Computed values

## non-crystalline Ga₂O₃, Ga atom (neighbours O at 1.86, 1.87, 1.88 and 1.90 Å; nearest metal Ga at 2.89 Å; 2.11 Å from the defect) at an O vacancy (charge +2; the missing O was bonded to 3 Ga; nearest metals Ga at 1.9 Å, Ga at 2.0 Å, Ga at 2.1 Å, Ga at 2.7 Å and Ga at 2.9 Å)
HSE06 ΔSCF on r2SCAN geometries results
remark: not checked against measurements; a learned potential made the glass; without the cell's charged background, about 0.2 eV higher per unit of positive charge
Ga 2p binding energy relative to the average for gallium in the defect-free film: 0.56 eV